First-principles data

Ca1 O8 Zn7 [P3m1, No. 156] was studied in GW (G0W0 from HSE06), where its calculated Eg (direct) equals 3.401 eV.
Within HISS+SOC, ordered In0.6Ga0.4As0.2Sb0.8 [R3m, No. 160] is found to have a calculated Eg (direct) of 0.205 eV.
Within optPBE-vdW, C2HgN2S2 [C2/m] (at 0.5 GPa) is found to have a calculated Eg (direct) of 2.129 eV.
Within DSH, TaS2H [R3m] is found to have a calculated Eg (direct) of 3.165 eV.
F6 K1 Ta1 [Fm-3m, No. 225] was studied in DFT-HSE06, where its calculated Eg (direct) equals 8.698 eV.
Within DD-RSH-CAM, GaAl2PAs2 [I-4m2] (+3.6% biaxial strain in the (001) plane, other dimensions held) is found to have a calculated Eg (direct) of 1.732 eV.
Ba3 Lu2 O6 [I4/mmm, No. 139] (on the lattice of Ba3In2O6) was studied in AM05, where its calculated Eg (direct) equals 2.512 eV.
Ge1 N4 Y2 Zn1 [I-4, No. 82] was studied in r²SCAN+D3(BJ)-ATM, where its calculated Eg (direct) equals 2.702 eV.
Experiment gives unstrained C1 Si1 (cubic, F-43m) a smallest direct gap of 6.0 eV (300 K). Within GLLB-SC, C1 Si1 [Imm2, No. 44] (-1.6% biaxial strain in the (100) plane) is found to have a calculated Eg (direct) of 2.320 eV.
Within DFT (LDA), Hf1 Mg1 N2 [R-3m, No. 166] is found to have a calculated Eg (direct) of 2.255 eV.
Within rev-vdW-DF2, Al2 Au1 Cu1 Se4 [I-4, No. 82] (+1.12% shear strain between [100] and [001]) is found to have a calculated Eg (direct) of 0.391 eV.
Within HSE12+SOC, Ge2 Sb1 Sc1 Se5 [R3m, No. 160] (remark: doubtful: the gap is so narrow that the bands may be crossed or inverted) is found to have a calculated Eg (direct) of 0.129 eV.
ordered Ba0.5Sr0.5O2 [Cmmm, No. 65] was studied in DFT-HSE06, where its calculated Eg (direct) equals 4.228 eV.
ordered NaCd0.5Zn0.5F3 [Fm-3m, No. 225] was studied in GW (G0W0 from PBE), where its calculated Eg (direct) equals 6.038 eV.
Within DFT-HSE06, Ag1 Al2 Au1 Se4 [I-4, No. 82] (on the lattice of AgAuGa2Se4) is found to have a calculated Eg (direct) of 1.639 eV.
ordered Mg0.75Zn0.25O [P4/mmm, No. 123] (-3% uniaxial strain along [100]) was studied in DFT-HSE06, where its calculated Eg (direct) equals 5.350 eV.